Simulation summary

When AlAuCuNi (space group F$\bar{4}$3m) is calculated with EAM (force field), the V/N is 14.0 Å^3/atom.
When AlBe (space group P$\bar{6}$m2) (at 8 GPa) is calculated with LDA, the V/N is 11.5 Å^3/atom.
When C$_{2}$NbTa (space group R$\bar{3}$m) is calculated with GGA-PBEsol, the V/N is 11.0 Å^3/atom.
When Pt2Al3 (space group P-3m1) is calculated with MACE-MPA-0 (machine-learned potential), the V/N is 16.2 Å^3/atom.